Calculated properties

Compound; Case; Method; Deepest defect energy level (above the VBM or below the CBM, whichever is closer) [eV]
diamond (carbon); substitutional Zn atom; r2SCAN, against HSE06's band edges; 2.27